Q: What does r²SCAN give for Nb3V8Ru (space group R3m)?
A: The volume is 14.7 A^3/atom.

Task: estimate the r²SCAN+U result for Ba2FeInO6 (space group Fm-3m).
Answer: volume 13.3 A^3/atom

Q: What does r²SCAN+rVV10 give for ThNAt (space group P4/nmm, no. 129)?
A: The volume is 27.4 A^3/atom.

Q: What does r²SCAN give for NbPd2 (space group I4/mmm, no. 139)?
A: The volume is 15.9 A^3/atom.

Q: What does r²SCAN give for Fe3Ge2 (space group P-6m2, no. 187)?
A: The volume is 13.8 A^3/atom.

Q: What does r²SCAN give for YRh2B2 (space group Fddd, no. 70)?
A: The volume is 14.2 A^3/atom.

Task: estimate the r²SCAN result for Mg6MnRh5 (space group Cmmm, no. 65).
Answer: volume 15.2 A^3/atom

Task: estimate the r²SCAN+rVV10 result for Na3Pm2BiTe6 (space group C2/m, no. 12).
Answer: volume 32.4 A^3/atom

Q: What does r²SCAN give for YbIr6Si4 (space group P-6m2)?
A: The volume is 14.6 A^3/atom.

Q: What does r²SCAN give for Rb3NpGe2O8 (space group C2/m, no. 12)?
A: The volume is 17.4 A^3/atom.

Task: estimate the r²SCAN result for CoMn2S4 (space group C2/m, no. 12).
Answer: volume 16.4 A^3/atom

Task: estimate the r²SCAN+rVV10 result for RbAg2Zn2Br7 (space group R32, no. 155).
Answer: volume 41.6 A^3/atom

Task: estimate the r²SCAN+rVV10 result for Ba2CeNpS6 (space group P21/c, no. 14).
Answer: volume 28.0 A^3/atom

Task: estimate the r²SCAN result for Sc2CPo (space group P63/mmc, no. 194).
Answer: volume 19.1 A^3/atom

Q: What does r²SCAN give for V7Ni (space group I4/mmm, no. 139)?
A: The volume is 12.8 A^3/atom.

Q: What does r²SCAN give for Pa9O2N14 (space group P-3, no. 147)?
A: The volume is 14.3 A^3/atom.

Q: What does r²SCAN give for SrLaON (space group Pmma, no. 51)?
A: The volume is 20.8 A^3/atom.

Task: estimate the r²SCAN result for CaAgAu2 (space group Pmmn, no. 59).
Answer: volume 20.2 A^3/atom

Task: estimate the r²SCAN+rVV10 result for TlSrAcBr6 (space group P-31c, no. 163).
Answer: volume 40.0 A^3/atom

Q: What does r²SCAN give for ScMg3Zn8 (space group R3m, no. 160)?
A: The volume is 16.2 A^3/atom.

Q: What does r²SCAN give for EuPdPtAl2 (space group P4/nmm, no. 129)?
A: The volume is 19.2 A^3/atom.

Q: What does r²SCAN give for Pt2CrAl (space group I4/mmm, no. 139)?
A: The volume is 14.5 A^3/atom.

Q: What does r²SCAN give for Na3MnCr3Se8 (space group R-3m, no. 166)?
A: The volume is 21.8 A^3/atom.

Task: estimate the r²SCAN result for Sc3AgN (space group I4/mcm).
Answer: volume 17.1 A^3/atom